First-principles data

With r²SCAN+rVV10, we obtain for a V<sub>Mo</sub><sup>0</sup> center (15-fold site) in Cr<sub>3</sub>Mo<sub>4</sub> (P6/mmm) (28 atoms per supercell) a DOS near E<sub>F</sub> (about ±0.4 eV) of 0.860 states/eV per atom. With GGA-PBEsol, we obtain for the (110) surface of LuCrO4 (I41/amd) (9.9 Å film) a DOS near E<sub>F</sub> (about ±0.2 eV) of 0.569 states/eV per atom, an electron spin polarization in an energy window around E<sub>F</sub> of 99.41 % and a maximum local spin moment of 1.043 μB. With SevenNet-l3i5 (machine-learned potential), we obtain for the (001) surface plane of Ba<sub>2</sub>CuO<sub>4</sub> (I4/mmm) (film thickness 12.8 Å) a surface energy γ of 0.29 J/m^2. With HSE, we obtain for a Pt<sub>Rh</sub> center (site 3 of 3) in Co<sub>4</sub>Rh<sub>3</sub>Ru<sub>5</sub> (P3m1) (11.1% Pt doping) a DOS near E<sub>F</sub> (about ±0.4 eV) of 0.588 states/eV per atom, an electron spin polarization in an energy window around E<sub>F</sub> of -0.92 %, a cell spin magnetic moment of 30.59 μB and a maximum local spin moment of 2.320 μB. Calculations on the (100) surface plane of GeV<sub>7</sub> (I4/mmm) (film thickness 6.3 Å) with r²SCAN yield a DOS near E<sub>F</sub> (about ±0.2 eV) of 1.510 states/eV per atom. Calculations on a P<sub>Al</sub><sup>0</sup> center (site 1 of 2) in AlGaP<sub>2</sub> (Pmm2) (48-atom simulation cell, with respect to the elemental phases) with r²SCAN yield an energy of formation of 3.50 eV. With r²SCAN+D3(BJ), we obtain for a Bi<sub>S</sub> center in 1T-niobium disulfide (site fraction 1/18) a DOS near E<sub>F</sub> (about ±0.4 eV) of 0.459 states/eV per atom. With r²SCAN, we obtain for an As<sub>Se</sub> center in palladium(II) selenide (PdSe) (P4<sub>2</sub>/mmc) (2.78% As doping) a DOS near E<sub>F</sub> (about ±0.4 eV) of 0.403 states/eV per atom. With HSE03, we obtain for a neutral Cu vacancy in Ba2AuCu (Pmc21) (32-atom cell) a DOS near E<sub>F</sub> (about ±0.4 eV) of 0.618 states/eV per atom. Calculations on the (110) surface plane of AuHfPt<sub>2</sub> (P4/mmm) (film thickness 4.9 Å) with HSE (remark: doubtful) yield a DOS near E<sub>F</sub> (about ±0.2 eV) of 0.323 states/eV per atom. With HSE12, we obtain for the (010) surface plane of AuSbSrTe<sub>3</sub> (P2<sub>1</sub>/m) (film thickness 6.6 Å) a calculated minimum direct band gap of 1.509 eV. With SevenNet-l3i5 (machine-learned potential), we obtain for Al<sub>4</sub>Cr (I4/m) (remark: doubtful: it relaxed to a cell whose proportions differ from the given one's by over 8%) an isotropic shear modulus μ (Hill approximation) of 35.47 GPa, a Young's modulus (Voigt–Reuss–Hill average) of 96.49 GPa, an elastic modulus C<sub>11</sub> of 172.9 GPa, an elastic modulus C<sub>12</sub> of 91.38 GPa, an elastic modulus C<sub>13</sub> of 98.31 GPa and an elastic modulus C<sub>33</sub> of 126.2 GPa. With PBEsol+DMFT, we obtain for the (100) surface plane of Ag<sub>2</sub>AlCo<sub>3</sub> (C2/m) (film thickness 4.1 Å) a max. long-lived d moment (PM state) of 1.462 μB, a maximum instantaneous local moment of a d shell of 1.773 μB and a QP mass enhancement of 6.306. With r²SCAN, we obtain for a V<sub>Rh</sub><sup>0</sup> center (next to 4 Ni and 8 Rh) in NiRh<sub>4</sub> (I4/mmm) (25 atoms per supercell) a DOS near E<sub>F</sub> (about ±0.4 eV) of 1.474 states/eV per atom. With MACE-MPA-0 (machine-learned potential), we obtain for a V<sub>Ga</sub><sup>0</sup> center in AsGaIn<sub>5</sub>P<sub>5</sub> (P3m1) (48-atom simulation cell, with respect to the elemental phases) an energy of formation of 2.77 eV. Calculations on the (100) surface plane of As<sub>2</sub>Ga<sub>5</sub>Sb<sub>3</sub> (I-4m2) (film thickness 8.4 Å) with HSE yield a surface energy γ of 0.54 J/m^2. Calculations on the (11-20) surface plane of AuC<sub>2</sub>SbTi<sub>4</sub> (P-6m2) (film thickness 6.2 Å) with r²SCAN yield an electron work function of 3.74 eV. With r²SCAN+SOC, we obtain for a V<sub>W</sub><sup>0</sup> center in Pt<sub>5</sub>W (Cmmm) (36 atoms per supercell) a DOS near E<sub>F</sub> (about ±0.4 eV) of 0.838 states/eV per atom. With HSE, we obtain for a Nb<sub>V</sub> center (site 1 of 3) in MoV<sub>5</sub> (P-3m1) (site fraction 1/30) (remark: doubtful: it relaxed to a cell whose proportions differ from the given one's by over 8%) a substitutional energy of 0.28 eV. With r²SCAN, we obtain for BaIrO<sub>4</sub>Sr (Cmcm) a DOS near E<sub>F</sub> (about ±0.4 eV) of 0.447 states/eV per atom. Calculations on the (10-10) surface plane of F<sub>6</sub>GaNi (R-3) (film thickness 4.2 Å) with r²SCAN yield an average nearest-neighbour interatomic distance of 1.801 Å, a slab thickness d between the centres of the outermost atoms of 4.941 Å and a minimum distance between any two atoms of 1.721 Å. Calculations on Br<sub>2</sub>Cs<sub>4</sub>O (I4/mmm) with GGA-PBEsol yield an enthalpy of formation of -1.53 eV per atom. With GGA-PBEsol, we obtain for Pd substituting for Au in WPt6Au (P4/mmm) (1 in 4) a DOS near E<sub>F</sub> (about ±0.4 eV) of 0.767 states/eV per atom. Calculations on a neutral Ca vacancy in Ca6ZrSe8 (Fm-3m) (30-atom cell, from the pure elements) with LDA (remark: doubtful: it includes the strain energy of another functional's geometry) yield an energy of formation of 6.60 eV. With GGA-PBEsol, we obtain for the (110) surface plane of Cu<sub>2</sub>PdTi<sub>2</sub> (P4/nmm) (film thickness 6.7 Å) a surface energy γ of 1.90 J/m^2. With GGA-PBEsol, we obtain for a Ca<sub>Sr</sub> center in NPtSbSr<sub>2</sub> (P4/mmm) (site fraction 1/12) a DOS near E<sub>F</sub> (about ±0.4 eV) of 0.316 states/eV per atom. Calculations on the (110) surface plane of CoHfInNi (F-43m) (film thickness 6.6 Å) with HSE yield a net magnetization of 0.29 μ_B/atom. With r²SCAN, we obtain for Co<sub>2</sub>MgO<sub>8</sub>V<sub>2</sub> (C2/m) a calculated largest eigenvalue gap in the neighborhood of the Fermi level of 0.929 eV and a calculated ε(lowest unoccupied) − ε(highest occupied) of 0.929 eV. Calculations on BiLi<sub>6</sub>O<sub>8</sub>Ta (Fmm2) with MACE-MPA-0 (machine-learned potential) yield a compression modulus of 90 GPa. Calculations on Cu<sub>2</sub>Hf<sub>3</sub>Ru (P4/mmm) with OFR2 (remark: doubtful: it includes the strain energy of another functional's geometry) yield an enthalpy of formation of -0.33 eV per atom. With HSEsol, we obtain for a Ge<sub>Sb</sub> center (site 2 of 3) in Ba<sub>2</sub>Cu<sub>3</sub>PdSb<sub>4</sub> (C222) (site fraction 1/12) a DOS near E<sub>F</sub> (about ±0.4 eV) of 0.318 states/eV per atom. With HISS, we obtain for rock-salt InSe (Fm-3m) a DOS near E<sub>F</sub> (about ±0.4 eV) of 0.377 states/eV per atom.